Within LDA on PBEsol geometries, atomic site-swapping disorder in trinickel aluminide (space group Pm-3m) (degree of long-range order 0.90 on a scale from 0 (random) to 1 (ordered), ferromagnetic initial guess) (remark: any ferromagnetism of this host is weak, and may not be real) is found to have a mean size of an atom's magnetic moment of 0.11 μB and a largest size of an atom's magnetic moment of 0.61 μB.

Within PBEsol, atomic site-swapping disorder in dicobalt silicide (space group Pnma) (degree of long-range order 0.91 on a scale from 0 (random) to 1 (ordered), ferromagnetic initial guess) (remark: any ferromagnetism of this host is weak, and may not be real) is found to have a mean size of an atom's magnetic moment of 0.27 μB and a largest size of an atom's magnetic moment of 1.75 μB.

Randomly distributed substitutional Ru on Al sites in ruthenium monoaluminide (space group Pm-3m) (12% of Al sites or 6.1 defects per 100 total sites, initial magnetic moments parallel) was studied in PBEsol, where its mean size of an atom's magnetic moment equals 0.06 μB and its largest size of an atom's magnetic moment equals 1.31 μB.

Randomly placed interstitial N atoms in CoSi (space group P213) (6.2 per 100 lattice sites, begun with parallel moments) was studied in r2SCAN on PBEsol geometries (remark: some moments ended antiparallel, which may not be the lowest order; this functional tends to overestimate metals' moments), where its mean size of an atom's magnetic moment equals 0.05 μB and its largest size of an atom's magnetic moment equals 0.92 μB.